Calculations on a suspended 1.28 nm diameter [100]-oriented nanowire of AlTi (P4/mmm, No. 123) (4-atom-cell indexing, 32-atom period of composition Al16Ti16, T = 300 K, transport along the wire axis) with DFT (r2SCAN) (remark: not checked against measurements; magnetic here, unlike the bulk, perhaps spuriously) yield a ballistic conductance Gb of 4.15 G₀, a ballistic Landauer conductance per cross-sectional area G/A of 0.249 ×10¹⁵ S/m², a ratio of ballistic conductance per cross-sectional area to that of the bulk of 0.292, a (σ/τ)/(σ/τ)_bulk at equal constant τ of 0.132 and a relative contribution of the majority spin channel to the total ballistic conductance of 43 %.
Calculations on a suspended 0.48 nm diameter [110]-oriented nanowire of NW2 (I41/amd, No. 141) (longitudinal transport at 300 K, one 9-atom W6N3 unit per period) with PBEsol on rescaled r2SCAN geometries (remark: not checked against measurements; partly reconstructed from the ideal cut; functionals differ widely on its moments) yield a ballistic conductance Gb of 1.14 G₀, a ballistic Landauer conductance per cross-sectional area G/A of 0.497 ×10¹⁵ S/m², a ratio of ballistic conductance per cross-sectional area to that of the bulk of 0.548 and a (σ/τ)/(σ/τ)_bulk at equal constant τ of 0.345.
With RPBE on rescaled r2SCAN geometries, we obtain for a suspended 1.33 nm diameter [110]-oriented nanowire of Al3Ti (I4/mmm, No. 139) (D0₂₂ phase, 48 atoms per 1D cell, Al36Ti12, 300 K, j ∥ wire axis) (remark: not checked against measurements) a ballistic conductance Gb of 5.36 G₀, a ballistic Landauer conductance per cross-sectional area G/A of 0.291 ×10¹⁵ S/m², a ratio of ballistic conductance per cross-sectional area to that of the bulk of 0.609, a (σ/τ)/(σ/τ)_bulk at equal constant τ of 0.185 and a relative contribution of the majority spin channel to the total ballistic conductance of 63 %.
With PBEsol + non-self-consistent spin-orbit coupling on rescaled r2SCAN geometries, we obtain for a suspended 0.82 nm diameter [100]-oriented nanowire of HfSi2 (Cmcm, No. 63) (longitudinal transport at 300 K, one 12-atom Hf4Si8 unit per period) (remark: not checked against measurements; partly reconstructed from the ideal cut) a Sharvin conductance at a Fermi-level offset of -0.2 eV of 3.45 G₀, a Sharvin conductance at a Fermi-level offset of -0.1 eV of 3.03 G₀, a Sharvin conductance at a Fermi-level offset of +0.1 eV of 3.02 G₀ and a Sharvin conductance at a Fermi-level offset of +0.2 eV of 2.97 G₀.
With PBEsol + non-self-consistent spin-orbit coupling on rescaled r2SCAN geometries, we obtain for a suspended 0.58 nm diameter [100]-oriented nanowire of Al2Pt (Fm-3m, No. 225) (longitudinal transport at 300 K, one 9-atom Al6Pt3 unit per period) (remark: not checked against measurements) a Sharvin conductance at a Fermi-level offset of -0.2 eV of 1.56 G₀, a Sharvin conductance at a Fermi-level offset of -0.1 eV of 0.0962 G₀, a Sharvin conductance at a Fermi-level offset of +0.1 eV of 0.148 G₀ and a Sharvin conductance at a Fermi-level offset of +0.2 eV of 1.34 G₀.
Calculations on a suspended 0.47 nm diameter [100]-oriented nanowire of Al3Hf (I4/mmm, No. 139) (D0₂₂ phase, 4 atoms per 1D cell, Al3Hf, 300 K, j ∥ wire axis) with PBEsol on rescaled r2SCAN geometries (remark: not checked against measurements; functionals differ widely on its moments) yield a ballistic conductance Gb of 2.74 G₀, a ballistic Landauer conductance per cross-sectional area G/A of 1.22 ×10¹⁵ S/m², a ratio of ballistic conductance per cross-sectional area to that of the bulk of 2.35, a (σ/τ)/(σ/τ)_bulk at equal constant τ of 1.44 and a relative contribution of the majority spin channel to the total ballistic conductance of 49 %.
With RPBE on rescaled r2SCAN geometries, we obtain for a free-standing 0.74 nm diameter [2-1-10] nanowire of Cu2Al3 (P-3m1) (12 atoms per repeat, as Al7Cu5, 300 K, current along the wire) (remark: not checked against measurements; partly reconstructed from the ideal cut) a ballistic conductance Gb of 5.17 G₀, a ballistic Landauer conductance per cross-sectional area G/A of 0.908 ×10¹⁵ S/m², a ratio of ballistic conductance per cross-sectional area to that of the bulk of 1.49 and a (σ/τ)/(σ/τ)_bulk at equal constant τ of 1.61.
Calculations on a free-standing 1.94 nm diameter [110] nanowire of CoSi2 (Fm-3m) (89 atoms per repeat, as Co30Si59, 300 K, current along the wire) with DFT (r2SCAN) (remark: not checked against measurements; its moments are unsure; another spin state competes) yield a ballistic conductance Gb of 23.3 G₀, a ballistic Landauer conductance per cross-sectional area G/A of 0.610 ×10¹⁵ S/m², a ratio of ballistic conductance per cross-sectional area to that of the bulk of 0.764 and a (σ/τ)/(σ/τ)_bulk at equal constant τ of 0.391.